Calculated properties

Q: What does r2SCAN give for Mg4Pd5Zn (space group P4/mmm)?
A: The ρ × λ (worst axis) is 13.0 ×10⁻¹⁶ Ω m².

Task: estimate the r2SCAN result for MgIrGe (space group P4/nmm).
Answer: ρ × λ (worst axis) 19.6 ×10⁻¹⁶ Ω m²